crystal & case & theory & remark & core-level Hf 4f7/2 binding energy (from the vacuum level of the adsorbate-free surface, calibrated to one measured line) [eV] \\
\hline
bare monoclinic HfO2(001) & surface Hf atom (bonded to 5 O, and to Cl of the adsorbate; 0.6 Å below the adsorbate-free surface's top heavy atom) beside intact adsorbed HfCl4, coverage 0.95 per nm² & PBEsol ΔSCF on r2SCAN+rVV10 geometries & its lab check passed, but had no case like this; the surface is metastable, as it has a lower form; partly dissociated, with a bond stretched by over 18%; its calibration, in a metal, may not carry over; a bond of the surface opens; less sure for a transition metal in a compound & 21.96 \\